formula, space group, method, result
Ba8Bi5As, I-4, r2SCAN+rVV10, DOS at the Fermi level 1.00 per eV per atom
Sr3V5S11, C2/c, r2SCAN, E_f -1.57 eV atom⁻¹